| Crystal | System | Theory | Remark | Result |
|---|---|---|---|---|
| a-InGaZnO4 cooled at a rate of 3 × 10¹² K/s | O atom (neighbours Zn at 1.92 Å (which has 4 O), Zn at 1.96 Å (4 O), In at 2.27 Å (5 O), In at 2.27 Å (6 O); 2.49 Å from the defect) at an O vacancy (charge +2; the missing O was bonded to 2 In and 1 Zn; nearest metals In at 2.2 Å, Zn at 2.5 Å, Ga at 2.9 Å, In at 3.4 Å and Zn at 3.5 Å) | r2SCAN | such values missed their lab check; a learned potential made the glass; the sign means little, as η is near 1 | quadrupole coupling C_Q of ¹⁷O 3.99 MHz; field-gradient asymmetry η 0.97 |
| amorphous 2:1:1 indium-gallium-zinc oxide | O atom (bonded to 1 In, 1 Ga and 1 Zn at 1.83 to 2.08 Å) (the higher in coupling of 2 such), defect-free quenched configuration #5 | HSE06 on r²SCAN geometries | such values missed their lab check; a learned potential made the glass | quadrupole coupling C_Q of ¹⁷O 5.52 MHz |
| amorphous In-Ga-Zn oxide (In:Ga:Zn = 3:1:2) | O atom (bonded to 2 In, 1 Ga and 1 Zn; 3.10 Å from the defect) at an O vacancy (charge +2; the missing O was bonded to 1 In, 1 Ga and 2 Zn; nearest metals Zn at 2.3 Å, In at 2.7 Å, Zn at 2.7 Å, Ga at 2.9 Å and Ga at 3.3 Å) | HSE06 on r²SCAN geometries | such values missed their lab check; a learned potential made the glass | quadrupole coupling C_Q of ¹⁷O 3.70 MHz |
| amorphous In-Ga-Zn oxide (In:Ga:Zn = 10:1:1) | O atom (bonded to 3 In and 1 Zn; 3.52 Å from the defect) at an O vacancy (charge +2; the missing O was bonded to 3 In and 1 Zn; nearest metals Zn at 2.1 Å, In at 2.2 Å, In at 2.3 Å, In at 2.3 Å and Ga at 3.4 Å) | LAK on r²SCAN geometries | such values missed their lab check; a learned potential made the glass | quadrupole coupling C_Q of ¹⁷O 3.08 MHz |
| amorphous In-Ga-Zn oxide (In:Ga:Zn = 2:2:1) | O atom (bonded to 3 Ga; 2.66 Å from the defect) at interstitial H (charge +1; as a hydroxyl; nearest metals Ga at 2.3 Å, Ga at 2.5 Å, Ga at 2.5 Å, In at 2.6 Å and Zn at 3.0 Å) | LAK on r²SCAN geometries | such values missed their lab check; a learned potential made the glass | quadrupole coupling C_Q of ¹⁷O 5.12 MHz |
| amorphous oxide of In and Ga in the atomic ratio 3:1 | O atom (bonded to 4 In; 2.86 Å from the defect) at an O vacancy holding two H (charge 0; as two H on metals; the missing O was bonded to 2 In and 2 Ga; nearest metals Ga at 2.1 Å, In at 2.1 Å, Ga at 2.2 Å, In at 2.5 Å and Ga at 3.3 Å) | LAK on r²SCAN geometries | such values missed their lab check; a learned potential made the glass | quadrupole coupling C_Q of ¹⁷O 1.50 MHz |
| amorphous In-Ga-Zn oxide (In:Ga:Zn = 2:3:1) | O atom (bonded to 2 In and 1 Ga at 1.86 to 2.20 Å), defect-free, quenched sample 1 | HSE06 on r²SCAN geometries | such values missed their lab check; a learned potential made the glass; the sign means little, as η is near 1 | quadrupole coupling C_Q of ¹⁷O 4.57 MHz |
| amorphous oxide of In and Zn in the atomic ratio 1:3 | O atom (bonded to 2 In and 2 Zn; 3.20 Å from the defect) at an O vacancy (charge 0; the missing O was bonded to 1 In and 3 Zn; nearest metals Zn at 1.7 Å, In at 1.9 Å, Zn at 2.1 Å, Zn at 2.4 Å and Zn at 3.2 Å) | r2SCAN | such values missed their lab check; a learned potential made the glass; it may ionize in a larger cell | quadrupole coupling C_Q of ¹⁷O 1.48 MHz; field-gradient asymmetry η 0.55 |
| amorphous 4:1:1 indium-gallium-zinc oxide | O atom (bonded to 2 In and 1 Ga at 1.82 to 2.16 Å), defect-free quenched configuration #3 | r²SCAN with semicore states | such values missed their lab check; a learned potential made the glass | quadrupole coupling C_Q of ¹⁷O 5.48 MHz |
| non-crystalline In2O3 | O atom (bonded to 4 In at 2.06 to 2.60 Å), defect-free quenched configuration #4 | r²SCAN with semicore states | such values missed their lab check; a learned potential made the glass | quadrupole coupling C_Q of ¹⁷O -1.81 MHz |
| amorphous In-Ga-Zn oxide (In:Ga:Zn = 1:3:2) | O atom (bonded to 3 Zn; to 1 Ga and 3 Zn without the defect; 3.46 Å from the defect) at an O vacancy (charge +2; the missing O was bonded to 1 In, 1 Ga and 1 Zn; nearest metals Zn at 2.4 Å, In at 2.9 Å, Ga at 3.2 Å, Ga at 3.3 Å and Ga at 3.4 Å) | LAK on r²SCAN geometries | such values missed their lab check; a learned potential made the glass; the sign means little, as η is near 1 | quadrupole coupling C_Q of ¹⁷O 2.76 MHz |
| amorphous 1:3:6 indium-gallium-zinc oxide | O atom (bonded to 1 In and 3 Zn; 2.52 Å from the defect) at interstitial H (charge -1; as a hydroxyl; nearest metals Zn at 2.4 Å, Zn at 2.4 Å, In at 2.6 Å, Zn at 2.7 Å and Zn at 2.7 Å) | HSE06 on r²SCAN geometries | such values missed their lab check; a learned potential made the glass; metals trap two of the electrons, and in HSE06 such forms are almost never as stable as charge +1 | quadrupole coupling C_Q of ¹⁷O 1.24 MHz |
| amorphous oxide of Ga and Zn in the atomic ratio 1:2 | O atom (bonded to 1 Ga and 2 Zn; to 2 Ga and 2 Zn without the defect; 3.70 Å from the defect) at interstitial H (charge -1; as a hydroxyl; nearest metals Ga at 2.3 Å, Zn at 2.3 Å, Zn at 2.4 Å, Zn at 2.6 Å and Zn at 2.7 Å) | HSE06 on r²SCAN geometries | such values missed their lab check; a learned potential made the glass; metals trap two of the electrons, and in HSE06 such forms are almost never as stable as charge +1; includes a lasting rearrangement of the glass | quadrupole coupling C_Q of ¹⁷O 3.32 MHz |
| amorphous 1:1:4 indium-gallium-zinc oxide | O atom (bonded to 1 Ga and 3 Zn; 3.03 Å from the defect) at interstitial H (charge +1; as a hydroxyl; nearest metals Zn at 2.4 Å, Ga at 2.5 Å, Zn at 2.7 Å, Zn at 2.7 Å and Zn at 2.7 Å) | r2SCAN | such values missed their lab check; a learned potential made the glass; includes a lasting rearrangement of the glass | quadrupole coupling C_Q of ¹⁷O -2.46 MHz; field-gradient asymmetry η 0.66 |
| amorphous 5:1:3 indium-gallium-zinc oxide | O atom (neighbours Zn at 1.92 Å (which has 4 O), Ga at 1.94 Å (5 O), In at 2.19 Å (5 O), In at 2.35 Å (6 O); 3.21 Å from the defect) at an O vacancy (charge +2; the missing O was bonded to 1 Ga and 2 Zn; nearest metals Zn at 2.4 Å, Ga at 2.5 Å, Zn at 2.7 Å, Zn at 3.0 Å and Zn at 3.4 Å) | r2SCAN | such values missed their lab check; a learned potential made the glass; includes a lasting rearrangement of the glass | quadrupole coupling C_Q of ¹⁷O -1.98 MHz; field-gradient asymmetry η 0.26 |